With DFT (r2SCAN), we obtain for Re2 Si16 Ta9 (space group P1) (short dopant–dopant distance) a minimum distance between the two rhenium atoms of 2.436 Å.